Formula & Space group & Method & Remark & Formation energy [eV/atom] & experiment \\
\hline
Li2InAlSeS3 & Cm & r²SCAN+D3(BJ)-ATM & - & -1.30 & - \\
Ca$_2$LaSe$_3$ & No. 71 & hybrid DFT (HSE06) & - & -2.15 & - \\
Sc3LiAl2 & P4/mmm & r²SCAN+rVV10 & - & -0.30 & - \\
AuAgIn$_3$Sn & No. 25 & r²SCAN+SOC & - & -0.14 & - \\
LaInSe$_2$ & No. 166 & DFT-LDA & doubtful: it includes the strain energy of another functional's geometry & -1.28 & - \\
ScMgPd6 & P4/mmm & SCAN & doubtful: it includes the strain energy of another functional's geometry & -0.70 & - \\
TiSiC$_2$ & No. 160 & PET-OMat-S (machine-learned potential) & - & -0.07 & - \\
Ga$_6$PAs$_4$Sb & No. 156 & rSCAN & - & -0.39 & - \\
TaRhPt & No. 194 & PET-OMat-S (machine-learned potential) & - & -0.58 & - \\
K$_4$SSe & No. 12 & rVV10 & - & -1.05 & - \\
EuIrGe2 & R-3m & hybrid DFT (HSE06) & - & -0.63 & - \\
TaVGa & No. 74 & r²SCAN-L & doubtful: it includes the strain energy of another functional's geometry & -0.24 & - \\
PbWO5 & Cm & DFT (r2SCAN) & - & -1.61 & - \\
CaIrCu & No. 74 & hybrid DFT (HSE06) & doubtful: it includes the strain energy of another functional's geometry & -0.30 & - \\
Na$_2$MgZnSTe$_2$ & No. 8 & PET-OMAD-S (machine-learned potential) & - & -0.85 & - \\
SnGe$_2$S$_5$Te & No. 1 & rVV10 & - & -0.26 & - \\
Hf$_2$PtS$_6$ & No. 164 & rVV10 & - & -1.28 & - \\
ZrCoZnIn & No. 216 & DFT (PBEsol) & - & -0.24 & - \\
Rb$_2$TiCl$_6$ & No. 164 & LAK & doubtful: it includes the strain energy of another functional's geometry & -2.18 & Rb2TiCl6 (Fm-3m): formation enthalpy -1767 kJ/mol \\
NiNb & P21/m & vdW-DF-cx & - & -0.19 & NiNb (phase not stated): formation enthalpy -45.2 kJ/mol \\
In$_2$Al$_2$N$_3$Sb & No. 25 & PET-OMAD-S (machine-learned potential) & - & -0.39 & - \\
BaSrSi$_4$ & No. 71 & hybrid DFT (HSE06) & doubtful: it includes the strain energy of another functional's geometry & -0.30 & - \\
BaSnO$_3$ & No. 74 & DFT (PBEsol) & - & -2.30 & - \\
KNaCdSnS$_4$ & No. 82 & DFT-LDA & doubtful: it relaxed to a cell whose proportions differ from the given one's by over 8% & -0.91 & - \\
Cs2AlBr5 & P4/mmm & DFT (r2SCAN) & - & -1.80 & - \\
Sc2TiRh3 & P4/mmm & DFT (PBEsol) & - & -0.91 & - \\
Cd3SeSTe & C2221 & DFT (r2SCAN) & - & -0.70 & - \\
LaAuCo$_2$ & No. 160 & DFT (r2SCAN) & - & -0.20 & - \\
MgLaZn2Ga & I-4m2 & DFT-LDA & - & -0.38 & - \\
ScHf$_5$ & No. 189 & hybrid DFT (HSE06) & doubtful: it includes the strain energy of another functional's geometry & -0.02 & - \\
double perovskite Ba$_2$MgMoO$_6$ & - & DFT (r2SCAN) & - & -2.89 & - \\
SrCaAu2P2 & Imm2 & DFT-LDA & - & -0.98 & - \\